## Ca3Au2Zn2Sb4 (P-3m1)
LDA results
density of states within about 0.4 eV of the Fermi energy: 0.146 states/eV per atom